Simulation summary

Calculations on Ru-99 Moessbauer spectrometry of rhombohedral RuRh2IrGa4 in R-3m with DFT (r2SCAN) yield a δ(Ru) relative to metallic Ru of -0.65 mm/s, a ruthenium nuclear quadrupole coupling e²Qq of -0.10 mm/s, a zz component of the Ru electric-field-gradient tensor in its principal axis system of -1.27 ×10²¹ V/m² and an EFG asymmetry (Ru) of 0.00.

With r²SCAN+rVV10, we obtain for tetragonal BaMn2Sb2 in I4/mmm a slope of Eg versus pressure of -62.0 meV/GPa, a calculated bandgap volume deformation potential αV of 2.61 eV, a log-log slope of magnetic moment versus volume of 0.25 and a K of 42.1 GPa.

Calculations on orthorhombic Sb2TeSe2 in Pnma with hybrid DFT (HSE06) yield a calculated electronic band gap of 0.4 eV.

Calculations on tetragonal Ag9GaAl2 in P4/mmm with DFT (r2SCAN) yield a color coordinate L* of 91, an a* coordinate in CIELAB color space of -1, a color parameter b* of 8 and a CIE 1976 a,b chroma of 8.

With DFT (r2SCAN), we obtain for orthorhombic ScZnGaSn in Pmmm a shear modulus of elasticity of 34.0 GPa, a Young's modulus E of 89.0 GPa, a Poisson ratio of 0.31, a ρ of 6.62 g/cm^3, a K of 77.1 GPa and an A^U of 0.21.

Calculations on Ca2CoZrO6 in P21/c with r²SCAN+U yield a magnitude of the Co quadrupole coupling constant of 145 MHz, a highest Co NQR frequency of 31.0 MHz, a zz component of the Zr electric-field-gradient tensor in its principal axis system of -1.37 ×10²¹ V/m², an EFG asymmetry (Zr) of 0.50, a magnitude of the Zr quadrupole coupling constant of 5.81 MHz and a highest Zr NQR frequency of 1.67 MHz.

With DFT (r2SCAN), we obtain for Ba6Mg7 in R-3m a K0 of 16 GPa.

With DFT (r2SCAN), we obtain for trigonal Y2MgPd3 in P-3m1 a wavelength of the reflectance dip of 410 nm and a reflectance at the local minimum of the reflection spectrum of 28 %.

With DFT (r2SCAN), we obtain for Hf2GaC in R-3m (remark: metallic, and in good metals electrons carry most of the heat) an electronic thermal conductivity LσT at 300 K (Wiedemann–Franz) of 41 W m-1 K-1, a Pugh's ductility index (B/G) of 1.46, a speed of longitudinal sound waves of 4.99 km/s, a transverse wave speed cT of 2.99 km/s, a mean sound speed of 3.30 km/s, a ΘD of 389 K and a κ_min of 0.96 W m-1 K-1.

With DFT (r2SCAN), we obtain for tetragonal CaRhIrSi2 in I-4m2 an Im ε_inter at ħω = 3 eV of 10 and an Im ε_inter at ħω = 5 eV of 5.9.

With DFT (r2SCAN), we obtain for orthorhombic CaLaInSn in Pmmm a K0 of 47 GPa.

Calculations on orthorhombic Ca2Zn5Sn in Cmcm with DFT (r2SCAN) yield a Zn 3d electron count per atom (filled states) of 10, a DOS-weighted average of E − EF over occupied Zn 3d states of -7.40 eV, a Sn 5s electron count per atom (filled states) of 1.7, a DOS-weighted average of E − EF over occupied Sn 5s states of -7.32 eV, a Sn 5p electron count per atom (filled states) of 4.1 and a DOS-weighted average of E − EF over occupied Sn 5p states of -2.02 eV.